DFT results

Q: What does r2SCAN meta-GGA give for Cu substituting for Al (CuAl) in Ru₂Al₃ [I4/mmm] (most favorable crystallographically distinct site) (remark: not checked against measurements)?
A: The dissolution energy of Cu with elemental bulk Cu and Al as reference states is 1.84 eV.

Task: estimate the PBEsol on rescaled r2SCAN geometries result for the V_Ti–I complex in titanium monosilicide (TiSi) [Pnma] (nearest neighbours of I: 6 Si, 4 Ti, off-lattice Si, with vacancy formation, I from the I2 molecule, extracted Ti to elemental Ti) (remark: not checked against measurements).
Answer: solution energy without ZPE correction 5.44 eV and solution energy including r2SCAN zero-point energy 5.47 eV

Q: What does RPBE on rescaled r2SCAN geometries give for the I–vacancy complex in platinum (Pt) [Fm3̄m] (I adjacent to 12 Pt, relative to the vacancy-free host and I2 gas) (remark: not checked against measurements; run without spin, though r2SCAN would give the crystal moments)?
A: The solution energy without ZPE correction is 2.52 eV and the solution energy including r2SCAN zero-point energy is 2.53 eV.

Q: What does RPBE on r2SCAN geometries give for Au substituting for Rh (AuRh) in rhodium silicide (RhSi) [Pnma] (remark: not checked against measurements)?
A: The dissolution energy of Au with elemental bulk Au and Rh as reference states is 1.69 eV.

Q: What does optB86b-vdW on r2SCAN geometries give for Nb on Si's site in NiSi [Pnma] (remark: not checked against measurements)?
A: The dissolution energy of Nb with elemental bulk Nb and Si as reference states is 1.82 eV.

Q: What does PBEsol on rescaled r2SCAN geometries give for B at an interstitial site (Bᵢ) in titanium disilicide (TiSi₂) [Cmcm] (most favorable B site, 3 Si + 2 Ti coordination, μ_B = μ(α-rhombohedral B)) (remark: not checked against measurements)?
A: The solution energy without ZPE correction is 2.29 eV.

Q: What does RPBE on r2SCAN geometries give for Ga substituting for Nb (GaNb) in diniobium nitride (Nb₂N) [P3̄1m] (remark: not checked against measurements)?
A: The dissolution energy of Ga with elemental bulk Ga and Nb as reference states is 2.17 eV.

Task: estimate the r2SCAN meta-GGA result for Ag substituting for C (AgC) in dimolybdenum carbide (Mo₂C) [Pbcn] (remark: not checked against measurements).
Answer: defect formation energy of dissolved Ag, carbon chemical potential from diamond, Ag from its bulk 7.40 eV